Calculated properties

Cl1 F2 O1 P1 in Pnma / HSE06+D3 / formation enthalpy: -2.11 eV per atom
AgCuGa2Se4 in I-4 / HSE / formation enthalpy: -0.60 eV per atom